Calculated properties

aminated monoclinic HfO2(001), with 3.8 bridging NH2 and 3.8 bridging OH per nm², F atom (in F5Mo; bonded to Mo; F-Mo 1.87 Å) of reacted MoF6 (split into F5Mo (on O) and F (on Hf)), coverage 0.95 per nm² / r2SCAN+rVV10 (remark: the surface is metastable, as it has a lower form; other products may be lower) / height h above the top non-H atom of the adsorbate-free slab 4.1 Å
W(CO)6 on Ge(100)-(2×1) with each dimer atom capped by a single H, associative (non-dissociative) adsorption at 0.78 nm⁻² / r2SCAN+rVV10 (remark: not checked against measurements) / binding energy to the surface (negative if bound) -0.46 eV
Si0.5Ge0.5(100)-2×1 passivated with one hydrogen atom per dimer atom, recoil ejection of SiH from the surface, outward normal recoil direction for the entire SiH unit, held by 2 Si-Si and 1 Si-Ge bonds to the surface, Si 1.54 Å below the uppermost atom, 1.22 nm² slab at 0 K / r2SCAN+rVV10 on r2SCAN geometries (remark: not checked against measurements) / unrelaxed binding energy of SiH (cost of removal as a neutral unit, all atoms fixed) 7.10 eV
GeS2 glass, reaction S-S + NH3 → S-NH2 + H-S of one molecule with one S-S bond, at one typical 2.06 Å bond, attacked S bonded to 1 S and 1 Ge, leaving S bonded to 1 S and 1 Ge at 94° to the bond / rev-vdW-DF2 on r2SCAN+rVV10 geometries (remark: not checked against measurements; a learned potential made the glass; other bonds change too; includes a lasting rearrangement of the glass) / pre-reaction complex (PRC) formation energy from the free gas molecule and the empty glass host -0.31 eV
Mo (Im-3m), randomly distributed substitutional In on Mo sites, 12.0 defects per 100 lattice sites, static lattice, directionally averaged / PBEsol + Kubo-Greenwood / residual electrical resistivity 88.9 μΩ·cm / ρ_res/c (c = defect concentration) 7.4 μΩ cm per % of sites
non-crystalline Ga-Zn oxide of metal composition Ga:Zn = 1:1, O atom (bonded to 1 Ga and 2 Zn; 3.42 Å from the defect) at interstitial H (charge -1; as H on metal; nearest metals Zn at 1.6 Å, Zn at 1.7 Å, Ga at 3.2 Å, Ga at 3.2 Å and Ga at 3.5 Å) / r2SCAN (remark: not checked against measurements; a learned potential made the glass; usually not the lowest form at this charge; includes a lasting rearrangement of the glass; without the cell's charged background, about 0.2 eV higher per unit of positive charge; with the core hole its sign may differ) / initial-state O 1s core-level binding energy shift relative to the O average in the defect-free film -0.14 eV / ΔE_B(O 1s, initial state) with respect to the same site in the defect-free cell 0.23 eV
bulk W (Im-3m), etch reaction W(s) + 3 CO(g) → W(CO)3(g) / RPBE//r2SCAN+rVV10 (remark: not checked against measurements) / overall reaction energy, normalized per atom removed 1.02 eV
rock-salt MgO, N(O)–Na(Mg), q = 0, S = 1, near-C2v point group / PBEsol on HSE06 geometries (remark: such values missed their lab check; not corrected for spin contamination; values under 150 MHz may be the supercell's) / axial ZFS D_SS from the spin-spin interaction alone 29207 MHz / magnitude of the zero-field splitting parameter E (spin-spin contribution only) 92 MHz
wurtzite AlN, Y(Al)–Va(N), charge 0, spin 1/2, about Cs symmetry, nucleus: Al with 3 N at 1.86 to 1.93 Å, 2.98 Å from the atom with the most spin, mean of 2 alike / DD-PBE0 on HSE06 geometries (remark: the sign means little, as η is near 1) / ²⁷Al quadrupolar coupling constant -5.78 MHz
the reaction Ir(MeCp)(chd)(g) + 41/3 O2(g) → Ir(s) + 12 CO2(g) + 25/6 H2(g) + 10/3 H2O(g), chd: 1,3-cyclohexadiene / RPBE//rev-vdW-DF2 (remark: this method missed its lab check, putting depositions too far uphill) / electronic reaction energy ΔE_r -55.32 eV / Gibbs free energy of reaction at 200 °C and 1 bar partial pressure of each gas -58.37 eV / Gibbs free energy of reaction at 300 °C and 1 bar partial pressure of each gas -58.93 eV / Gibbs free energy of reaction at 400 °C and 1 bar partial pressure of each gas -59.50 eV
layered hexagonal polymorph of Al0.67Sc0.33N (kept unbuckled) containing 2.08% hafnium in its cation sublattice and 2.08% carbon in its anion sublattice, stress-free, Al31Sc16HfCN47 SQS supercell, one configuration / HSE06 on r2SCAN+rVV10 geometries (remark: not checked against measurements) / energy above the wurtzite phase 75.1 meV per formula unit
gaseous Cr(CO)4(NCMe), name: (acetonitrile)tetracarbonylchromium / G0W0@ωB97X-D3(BJ)//ωB97X-D3(BJ) (remark: not checked against measurements) / binding energy of occupied level 1, counted from the highest, with levels of like energy grouped 6.9 eV / binding energy of occupied level 2, counted from the highest, with levels of like energy grouped 7.1 eV / binding energy of occupied level 3, counted from the highest, with levels of like energy grouped 13.0 eV / binding energy of occupied level 4, counted from the highest, with levels of like energy grouped 13.1 eV / binding energy of occupied level 5, counted from the highest, with levels of like energy grouped 13.5 eV / binding energy of occupied level 6, counted from the highest, with levels of like energy grouped 13.6 eV
m-phase Hf0.75Zr0.25O2 (P21/c) with a silicon content of 3.12% of all cations, stress-free, Hf23Zr8SiO64 SQS supercell, one configuration / LDA (remark: not checked against measurements) / calculated bandgap (counting any defect levels) 3.8 eV
hydroxylated anatase TiO2(001), with 4.7 terminal OH per nm², surface O atom (bonded to Ti, and to Ti of the adsorbate; accepting an H bond from O; level with the adsorbate-free surface's top heavy atom) beside the adsorbed product of the step O-Ti(NMe2)3* + OH → O-Ti(NMe2)2(OH)* + NMe2 (earlier: Ti(NMe2)4 binds at O-H and loses NMe2 as HNMe2), coverage 0.78 per nm² / r2SCAN on r2SCAN+rVV10 geometries (remark: the real surface's full reconstruction is left out; the product may have lower forms) / ground-state partial charge on O from Bader analysis -1.15 e / Bader charge on O in the core-hole state, including the charge of the hole -0.73 e
interstitial B at the Σ3 (111)[1-10] symmetric tilt grain boundary in NiAl with the CsCl structure, one impurity atom per 0.57 nm² / PBEsol (remark: not checked against measurements; the fracture surfaces are metastable) / Rice-Wang change in work of separation per solute atom, solute left in its as-cleaved position (negative if embrittling) -1.08 eV
elementary step cyclo[CH2CH2CH2CH2CH]* → cyclo[CH2CH2CH2CHCH]* + H* on tetragonal MoSi2(110) with mixed Mo/Si termination / rev-vdW-DF2 (remark: not checked against measurements) / reaction energy relative to isolated adsorbed species, without coadsorbate interactions -0.02 eV